First-principles data

CuC₂N₃ (copper(I) dicyanamide) in Pnma, P = 8 GPa | HSE | computed bandgap 3.3 eV
PbMgSe₂ in C2/m | HSE | computed bandgap 1.2 eV
Rn in Im-3m | DD-r2SCANH | computed bandgap 8.3 eV
Sc₂PbZrO₆ in R3 | HSE | computed bandgap 4.4 eV
Pb2Zn3STe4 in R3m | HSE | computed bandgap 0.9 eV
Ti2InSi in P4/mmm | HSE12s | computed bandgap 0.0 eV
Sn₂GeSi in P6̄m2 | DFT-LDA | computed bandgap 0.0 eV
Ti₅Sn₃ in P6₃/mcm | SOGGA | computed bandgap 0.0 eV